DFT results

Within HSE06, Ni at an interstitial site (Niᵢ) in 4H-carborundum (4H structure, +1 charge state, spin moment 1 μB) (remark: rough, as its electronic state depends on the k-points) is found to have a distance from Ni to each of its 4th through 5th closest Si neighbors of 2.33 Å, a k_stretch(Ni–Si) for the 4th–5th nearest Si of 4.9 eV/Å², a separation between nickel and its 6th closest neighboring silicon atom of 2.36 Å and a Ni–Si stretching force constant for the 6th nearest Si atom of 4.4 eV/Å².